Computed values

crystal; symmetry; system; theory; remark; result
monoclinic HfO2; P21/c; Nb on Hf's site next to Zr on Hf's site, charge -1, spin 1, about C1 symmetry, nucleus: Hf with 7 O at 2.04 to 2.26 Å, 3.41 Å from the atom with the most spin; r2SCAN on HSE06 geometries; -; Voronoi atomic spin population ρ 0.012 electrons
amorphous In-Ga-Zn-O (In:Ga:Zn = 2:1:2); -; "In atom (with a share of the trapped electrons; neighbours O at 2.14, 2.15, 2.20 and 2.34 Å; nearest metal Ga at 2.69 Å; 1.87 Å from the defect) at an O vacancy with one H 3.2 Å away (charge -1; as H on metal; the missing O was bonded to 1 In, 1 Ga and 2 Zn; the metals nearest to the vacant site are Ga at 1.5 Å, In at 1.9 Å, Zn at 2.2 Å, In at 3.0 Å and In at 3.6 Å)"; r²SCAN; "not checked against measurements; a learned potential made the glass; metals trap two of the electrons, and in HSE06 such forms are almost never as stable as charge +1; without the cell's charged background, about 0.2 eV higher per unit of positive charge; with the core hole its sign may differ"; "initial-state contribution to the In 1s binding energy shift from the average over In atoms in the defect-free film 0.26 eV; initial-state contribution to the In 1s binding energy shift, referenced to the same atom with no defect present 0.29 eV"
amorphous In-Ga-O with In:Ga = 3:1; -; "In atom (bonded to 6 O; 3.09 Å from the defect) at interstitial H (charge +1; as a hydroxyl; nearest metals Ga at 2.4 Å, In at 2.6 Å, In at 2.7 Å, In at 2.9 Å and In at 3.1 Å)"; r²SCAN; "not checked against measurements; a learned potential made the glass; without the cell's charged background, about 0.2 eV higher per unit of positive charge; with the core hole its sign may differ"; "initial-state contribution to the In 1s binding energy shift from the average over In atoms in the defect-free film -0.18 eV; initial-state contribution to the In 1s binding energy shift, referenced to the same atom with no defect present 0.07 eV"
β-Ga₂O₃; -; Be replacing Ga neighboring Fe replacing Ga (Be(Ga)–Fe(Ga)), charge -1, spin 5/2, on the Ga site with 4 O at a mean 1.84 Å and the Ga site with 6 O at a mean 2.00 Å, about C1 symmetry, nucleus: O with 1 Be at 1.69 Å, 1 Fe at 1.91 Å and 1 Ga at 1.93 Å, 1.91 Å from the atom with the most spin; PBEsol on HSE06 geometries; -; "¹⁷O Fermi contact term -11.1 MHz; uniaxial hyperfine constant b of the oxygen-17 nucleus (A∥ = a + 2b) -1.98 MHz; ¹⁷O nuclear quadrupole coupling e²Qq/h 2.76 MHz; Voronoi atomic spin population ρ 0.254 electrons"
gaseous HfOBr; -; name: bromooxohafnium; binary-encounter-Bethe (BEB) theory on G0W0 levels//ωB97X-D3(BJ); not checked against measurements; "total ionisation cross section σ_ion for 8 eV electrons 0.0219 Å²; total ionisation cross section σ_ion for 10 eV electrons 0.364 Å²; total ionisation cross section σ_ion for 12 eV electrons 1.02 Å²; total ionisation cross section σ_ion for 15 eV electrons 2.99 Å²; total ionisation cross section σ_ion for 20 eV electrons 5.59 Å²; total ionisation cross section σ_ion for 30 eV electrons 8.56 Å²"
substitutional Nb on the Sn site in freestanding 1T-SnS₂ monolayer; -; -; rev-vdW-DF2; "a lower bound, as the guest's own compounds aren't counted; not checked against measurements"; "formation energy in charge state 0, Sn-rich conditions, with Nb in equilibrium with bcc Nb -1.17 eV; formation energy in charge state 0, S-rich conditions, with Nb in equilibrium with bcc Nb -2.27 eV"
clean Al(111); -; reaction N2H4 → NH2* + NH2* (dissociative adsorption), 1.10 nm² surface cell; RPBE//r2SCAN+rVV10; not checked against measurements; "precursor-state adsorption energy before reaction (negative = bound) -0.37 eV; energy of reaction, from isolated reactants to product -1.74 eV; reaction energy at the most stable site found, from separated reactants to product -2.44 eV"
entrance-channel complex of the gas-phase MoO(CH₃)₂Cl₂ + Al(CH₃)₃ → MoO(CH₃)₃Cl + Al(CH₃)₂Cl exchange reaction; -; S = 0; ωB97X-D3(BJ); -; "S_rel (298 K, 1 bar, separated reactants as zero) -169.0 J/(mol K); Hirshfeld partial charge summed over the first reactant's atoms 0.23 e"
aqueous cleavage of the Ge-Si bond of Ge(OH)2-Si on an edge of a ten-atom cage cut from silicon and capped with H, as on a (100) face, with Si elsewhere (a cluster model of SiGe) by F⁻; -; associative pathway, 3 additional explicit waters, etchant concentration 1 mol/L; ωB97M-V/C-PCM//B3LYP-D4; "this method missed its lab check; ωB97M-V's barriers for Ge and SiGe are far above those from measured etch rates"; "Δ‡G at 25 °C (greatest increase from the reactants or any preceding local minimum) 106.4 kJ mol⁻¹; decadic logarithm of the Eyring–Polanyi rate per bond in s⁻¹ at 25 °C with etchant at 1 mol dm⁻³ -5.8"
beta-Si₃N₄; P6₃/m; P replacing Si (P(Si)), spin state with total moment 1 μB for defect charge 0 and 0 μB for defect charge -1, metastable form of the defect at charge 0; r²SCAN; "one charge is never the lowest (negative U); it has rearranged away from the named sites; one vibration describes it poorly; the carrier moves to other atoms on the way, and a lower barrier may exist; such barriers missed their lab check, and real ones can be far lower"; "classical hole capture barrier at charge -1 from the configuration coordinate diagram 0.29 eV; Marcus barrier for valence-band hole capture by the -1 charge state 0.01 eV"
bare Mo(110); -; "Cl atom (bonded to Si, and to Mo of the surface; one of 2 alike) of intact adsorbed SiMeCl3, coverage 0.89 per nm²"; r2SCAN+rVV10; at best metastable, as a reacted form is lower; "d_Cl-Si 2.08 angstrom; Cl–Mo bond length to the surface 2.72 angstrom; height relative to the topmost heavy atom of the surface before adsorption 2.8 angstrom"
H-Si(110) surface with each top Si atom singly terminated; -; etch step Br2(g) → Br (on a further Si) + Br (on the site's own Si), with the surface's Si-Si parted, and Si-H formed (the first reaction of Br2 near the Si-H end group's bond of (*Si)(*SiH)2SiH), 1.25 nm² surface cell; HSE06-D3(BJ)//r2SCAN+rVV10; not checked against measurements; "adsorption energy of the pre-reaction complex (negative if exothermic) -0.30 eV; ΔE_rxn from isolated reactants to product -0.50 eV"